First-principles data

Task: estimate the SevenNet-l3i5+D3(BJ) (machine-learned potential) result for Zn substituting for In in ScCd3InO6 in R3m (1 in 4).
Answer: substitution energy 2.01 eV